- Mo2NbSe2Te4 (space group P3m1, no. 156): HSE06 electronic DOS in a window of about ±0.2 eV centered on the Fermi energy 0.396 states/eV per atom
- Au2In (space group Cmcm), on the lattice of Li2In: HSE12 electronic DOS in a window of about ±0.2 eV centered on the Fermi energy 0.189 states/eV per atom
- intermetallic NbCuCo4 (space group F-43m, no. 216): LDA (VWN) electronic DOS in a window of about ±0.2 eV centered on the Fermi energy 1.462 states/eV per atom, spin polarisation near the Fermi level -54.72 %, largest on-site spin moment 0.799 μB
- dicobalt nitride (Co2N) (space group Pnnm, no. 58): HSEsol electronic DOS in a window of about ±0.2 eV centered on the Fermi energy 0.393 states/eV per atom
- NbHfC (niobium hafnium carbide) (space group P3m1, no. 156): r²SCAN electronic DOS in a window of about ±0.2 eV centered on the Fermi energy 0.925 states/eV per atom, ⟨vF⟩ 2.995 10⁵ m/s, direction-averaged ωp 4.419 eV, ab-plane unscreened plasma frequency 4.477 eV, c-axis unscreened plasma energy 4.301 eV, (ρλ)_avg over directions 8.821 10⁻¹⁶ Ω m²
- intermetallic Sc2TaZn6 (space group P6/mmm, no. 191): r²SCAN electronic DOS in a window of about ±0.2 eV centered on the Fermi energy 0.482 states/eV per atom
- As2Ga5N3 (space group R3m, no. 160), on the lattice of Ga5N3P2: LDA electronic DOS in a window of about ±0.2 eV centered on the Fermi energy 0.084 states/eV per atom
- δ-AuSn (space group P6_3/mmc, no. 194), +2.4% biaxial strain in the (0001) plane: PBEsol+SOC electronic DOS in a window of about ±0.2 eV centered on the Fermi energy 0.350 states/eV per atom, ⟨vF⟩ 10.85 10⁵ m/s
- intermetallic Al3Ni2 (space group Cmmm, no. 65): TM electronic DOS in a window of about ±0.2 eV centered on the Fermi energy 0.396 states/eV per atom
- CsZn4BiAs2 (space group P4/mmm): revTPSS electronic DOS in a window of about ±0.2 eV centered on the Fermi energy 0.115 states/eV per atom
- ordered Sn1.5Si0.5C3 (space group R3m, no. 160): vdW-DF2 electronic DOS in a window of about ±0.2 eV centered on the Fermi energy 0.098 states/eV per atom
- Fe5NiGa2 (space group I4/mmm), -3% biaxial strain in the (100) plane: PBEsol electronic DOS in a window of about ±0.2 eV centered on the Fermi energy 0.815 states/eV per atom, spin polarisation near the Fermi level -22.18 %, largest on-site spin moment 2.279 μB, E_strain 27.71 meV atom⁻¹, average in-plane normal stress (+ tensile, − compressive) -13.12 GPa
- Ca2MgPd2 (space group Immm), +2.4% biaxial strain in the (001) plane, other dimensions held: r2SCAN+D3(BJ)-ATM electronic DOS in a window of about ±0.2 eV centered on the Fermi energy 0.405 states/eV per atom, E_strain 11.91 meV atom⁻¹, average in-plane normal stress (+ tensile, − compressive) 3.362 GPa
- Ga2NP (space group R3m, no. 160), -1% uniaxial strain along [1-100]: r²SCAN electronic DOS in a window of about ±0.2 eV centered on the Fermi energy 0.059 states/eV per atom, E_strain 0.752 meV atom⁻¹, uniaxial stress (tension positive) -1.572 GPa
- TiW3CN3 (space group Pmm2): r²SCAN electronic DOS in a window of about ±0.2 eV centered on the Fermi energy 0.273 states/eV per atom
- intermetallic Ta3Ru (space group Fm-3m, no. 225), on the lattice of Ta3Nb: HSE06 electronic DOS in a window of about ±0.2 eV centered on the Fermi energy 0.638 states/eV per atom, ⟨vF⟩ 4.599 10⁵ m/s
- V2Al3 (space group P4/m): HSE06 electronic DOS in a window of about ±0.2 eV centered on the Fermi energy 0.428 states/eV per atom
- intermetallic Ga2Zn (space group C2/m, no. 12): HISS+SOC electronic DOS in a window of about ±0.2 eV centered on the Fermi energy 0.287 states/eV per atom
- Ba2SrNa (space group Cmmm), on the lattice of Ba2SrCa: LDA electronic DOS in a window of about ±0.2 eV centered on the Fermi energy 1.274 states/eV per atom
- ScRh2In (space group Fm-3m): PBEsol electronic DOS in a window of about ±0.2 eV centered on the Fermi energy 0.238 states/eV per atom, ⟨vF⟩ 4.469 10⁵ m/s
- LaNiAl4Ge2 (lanthanum nickel aluminum germanide) (space group R-3m, no. 166), -2% biaxial strain in the (0001) plane: r2SCAN+rVV10 electronic DOS in a window of about ±0.2 eV centered on the Fermi energy 0.193 states/eV per atom, E_strain 9.941 meV atom⁻¹, average in-plane normal stress (+ tensile, − compressive) -4.313 GPa
- intermetallic VPd5 (space group Cmmm, no. 65): WC electronic DOS in a window of about ±0.2 eV centered on the Fermi energy 0.990 states/eV per atom, spin polarisation near the Fermi level 39.79 %, largest on-site spin moment 0.947 μB
- KRh2P2 (potassium rhodium phosphide) (space group I4/mmm, no. 139): PBEsol electronic DOS in a window of about ±0.2 eV centered on the Fermi energy 0.297 states/eV per atom, direction-averaged ωp 3.508 eV, ab-plane unscreened plasma frequency 4.194 eV, c-axis unscreened plasma energy 1.322 eV, (ρλ)_avg over directions 23.38 10⁻¹⁶ Ω m², resistivity–mean free path product in the basal plane 16.32 10⁻¹⁶ Ω m²
- W2B3 (tungsten boride) (space group Imm2, no. 44): MS2 electronic DOS in a window of about ±0.2 eV centered on the Fermi energy 0.260 states/eV per atom
- L12 TiCo3 (space group Pm-3m): HSE06 (remark: doubtful) electronic DOS in a window of about ±0.2 eV centered on the Fermi energy 0.224 states/eV per atom, spin polarisation near the Fermi level -84.26 %, largest on-site spin moment 1.433 μB
- intermetallic RuCoNiAl3 (space group P4mm, no. 99), +2% biaxial strain in the (110) plane, other dimensions held: LAK electronic DOS in a window of about ±0.2 eV centered on the Fermi energy 0.332 states/eV per atom
- CuPtF6 (copper platinum fluoride) (space group R-3, no. 148), +2% uniaxial strain along [0001]: PBEsol electronic DOS in a window of about ±0.2 eV centered on the Fermi energy 0.680 states/eV per atom, spin polarisation near the Fermi level -99.85 %, largest on-site spin moment 0.658 μB, E_strain 0.745 meV atom⁻¹, uniaxial stress (tension positive) 1.063 GPa
- intermetallic Ta2W3Mn (space group R-3m, no. 166): r²SCAN electronic DOS in a window of about ±0.2 eV centered on the Fermi energy 0.783 states/eV per atom, spin polarisation near the Fermi level 47.44 %, largest on-site spin moment 2.813 μB
- CSi3 (space group P-6m2): GFN1-xTB (tight binding) electronic DOS in a window of about ±0.2 eV centered on the Fermi energy 0.094 states/eV per atom
- intermetallic Y3Au2 (space group Cmmm, no. 65), on the lattice of Y3Cu2: r²SCAN electronic DOS in a window of about ±0.2 eV centered on the Fermi energy 0.851 states/eV per atom, direction-averaged ωp 3.049 eV, (ρλ)_avg over directions 21.39 10⁻¹⁶ Ω m²
- intermetallic MgNbCu4 (space group F-43m, no. 216): r2SCAN+SOC electronic DOS in a window of about ±0.2 eV centered on the Fermi energy 0.737 states/eV per atom
- intermetallic Cu2Al (space group Cmc2_1, no. 36): LDA electronic DOS in a window of about ±0.2 eV centered on the Fermi energy 0.285 states/eV per atom